First-principles data

We ran r2SCAN+rVV10 with HSE06 band edges on S vacancy in MoS2 (P63/mmc) (remark: The perfect crystal gains by a distortion that a defect or a carrier set off in another calculation, so it is probably unstable at 0 K, and these numbers are for the undistorted form) and found that its ε(0/1−) − Ev is 1.36 eV, its Ec − ε(0/1−) is 0.38 eV, its ε(1−/2−) − Ev is 1.72 eV and its Ec − ε(1−/2−) is 0.03 eV.